First-principles data

MACE-MPA-0 (machine-learned potential) gives B2CoFeLa (No. 119) an energy of formation of -0.46 eV/atom.

r²SCAN+D3(BJ) predicts that a neutral In-on-Se antisite (next to 1 Ge and 3 In) in SnGeIn4Se8 (R3m) (28-atom cell, from the pure elements) (remark: doubtful: it includes the strain energy of another functional's geometry) has a defect formation energy of 1.35 eV.

r²SCAN+SOC predicts that the (11-20) surface of Ag5Cu2 (R-3m) (7.0 Å film) (remark: doubtful) has a density of states within about 0.2 eV of the Fermi level of 0.323 states/eV per atom.

PBEsol predicts that a neutral La vacancy in La2Pd4Sb3As (P-4m2) (30-atom cell) has a density of states within about 0.4 eV of the Fermi level of 0.456 states/eV per atom.

optB88-vdW predicts that a neutral Ba vacancy (site 2 of 2) in Ba3ScBi2O9 (P-3m1) (30-atom cell) has a density of states within about 0.4 eV of the Fermi level of 0.164 states/eV per atom.

r2SCAN gives C3NY8 (No. 166) a density of states within about 0.4 eV of the Fermi level of 0.690 states/eV per atom.

BEEF-vdW gives a neutral In-on-Ti antisite in TiV3In2C2 (P3m1) (32-atom cell, from the pure elements) (remark: doubtful: it includes the strain energy of another functional's geometry) a defect formation energy of 3.97 eV.

PBEsol+DMFT gives Y substituting for La (17-fold site) in La3Ru2Zn9 (C2/m) (1 in 6) a largest lasting moment of a d shell in the paramagnet of 0.108 μB and a largest instantaneous moment of a d shell of 1.402 μB.

r2SCAN gives neutral Sn_Au in AuCuSn (No. 216) (24 atoms per supercell) a density of states within about 0.4 eV of the Fermi level of 0.350 states/eV per atom.

HSE06 gives a (100) film of NiHfAs2 (about 10 Å thick (on the ordered crystal's own axes), with Sb for the outermost As) a work function of 4.33 eV.

OFR2 gives neutral Sb_In in Ca3InNSb2 (No. 71) (35 atoms per supercell) a density of states within about 0.4 eV of the Fermi level of 0.140 states/eV per atom.

r2SCAN predicts that Ni2Pd2Pt3 (No. 42) has a density of states within about 0.4 eV of the Fermi level of 1.187 states/eV per atom, a spin polarisation near the Fermi level of -35.45 % and a largest spin moment on one atom of 0.892 μB.

LDA gives Br substituting for Te (site 2 of 4) in Cd5Hg3Se2Te6 (Pmm2) (1 in 12) (remark: doubtful: it includes the strain energy of another functional's geometry) a substitution energy of -0.25 eV.

r2SCAN predicts that the Ag3CoCu2(100) surface (No. 12) (film thickness 12.3 Å) (remark: doubtful) has a density of states within about 0.2 eV of the Fermi level of 0.357 states/eV per atom and a spin polarisation near the Fermi level of -25.02 %.

PBEsol gives Al substituting for Mg in CaMgGa2 (P4/mmm) (1 in 8) a density of states within about 0.4 eV of the Fermi level of 0.350 states/eV per atom.

PBEsol gives neutral Ni_Co in CoCuNiSi (No. 216) (32 atoms per supercell) a density of states within about 0.4 eV of the Fermi level of 0.613 states/eV per atom, a spin polarisation near the Fermi level of -0.81 %, a net spin moment of the cell of 1.358 μB and a largest spin moment on one atom of 0.183 μB.

TM gives Cu5Ti (No. 216) a density of states within about 0.4 eV of the Fermi level of 0.591 states/eV per atom.

PBEsol gives BaBiCu (No. 187) an elastic Debye temperature of 197.0 K.

HSE06 gives the Mn2Rh3Sb(11-20) surface (No. 164) (film thickness 8.7 Å) a net moment of 1.65 μB/atom.

PBEsol gives HfTe (P-6m2) a volume of 22.7 Å³/atom.

WC gives the ordered Cd0.2Zn0.8Te(100) surface (No. 82) (film thickness 4.9 Å) (remark: doubtful: it includes the strain energy of another functional's geometry) a surface energy of 0.52 J/m2.

PBEsol gives the AuNiSr3(110) surface (No. 12) (film thickness 12.0 Å) a theoretical band gap of 0.00 eV.

MVS predicts that the (101) surface of bct Sn (I4/mmm) (12.8 Å film) (remark: doubtful) has a work function of 4.24 eV. Experiment gives Sn (phase not stated) a work function of 4.42 eV (polycrystal, less well substantiated, contact potential difference).

r2SCAN predicts that the monoclinic double perovskite InNbO6Sr2(010) surface (film thickness 11.5 Å) has a surface energy of 1.28 J/m2.

r2SCAN predicts that a slab model of the (110) surface of AlLa3Zn2 (~13 Å thick, outermost Al replaced by Ga) has a density of states within about 0.2 eV of the Fermi level of 0.835 states/eV per atom.

vdW-DF2 predicts that Zn_In (site 1 of 5) in Cu11In9 (No. 10) (on 1 of 18 sublattice sites) has a density of states within about 0.4 eV of the Fermi level of 0.265 states/eV per atom.

PBEsol+DMFT predicts that CaGe2IrMn (No. 119) has a largest lasting moment of a d shell in the paramagnet of 2.674 μB and a largest instantaneous moment of a d shell of 3.032 μB.

r2SCAN predicts that the CdS3Se2Zn4(100) surface (No. 119) (film thickness 7.8 Å) has an ionization energy of 5.78 eV.

r2SCAN predicts that the Au2Cu3(110) surface (No. 139) (film thickness 8.6 Å) has a surface energy of 1.15 J/m2. As measured, Cu0.6Au0.4 (alloy) has a mean surface energy of 0.93 J/m² (1123 K).

LDA predicts that As3Mg2Nb (No. 36) (remark: doubtful: it includes the strain energy of another functional's geometry) has an energy of formation of -0.31 eV/atom.

r2SCAN gives Y4GeBiTe2 (P2/m) an elastic Debye temperature of 268.3 K.

HSE12s gives Cl6LaNa3 (No. 148) (remark: doubtful) a mean electron mass of 2.91 m_e.